Computed values

monoclinic Sn₂LiBrCl₄ (C2/m) / r²SCAN+SOC / valence spin splitting 0.00 meV / valence spin splitting coefficient α 0.00 eV Å / conduction spin splitting 0.00 meV / conduction spin splitting coefficient α 0.00 eV Å
Bi2O3 (Pm) / r²SCAN+SOC / valence spin splitting 5 meV / valence spin splitting coefficient α 0.11 eV Å / conduction spin splitting 180 meV